First-principles data

- SnFe5 in P4/mmm: HSE06 volume per atom 14 Å^3/atom
- Mg2RbCsSbP in P-3m1: PBEsol volume per atom 34 Å^3/atom
- Mg6Ca3Sb2NAs3 in P31m: HSE06 volume per atom 24 Å^3/atom
- CuAu2Ge4 in R-3m: PBEsol volume per atom 18 Å^3/atom
- In4AgTa5 in P4/mmm: PET-OMat-S (machine-learned potential) volume per atom 19 Å^3/atom
- BaSe2Mo2O11 in Cmc2_1, +2.25% biaxial strain in the (010) plane: PBEsol volume per atom 16 Å^3/atom
- Sn3In in I-42d: r2SCAN volume per atom 27 Å^3/atom
- Al5Ni3IrRu in P1: r2SCAN volume per atom 13 Å^3/atom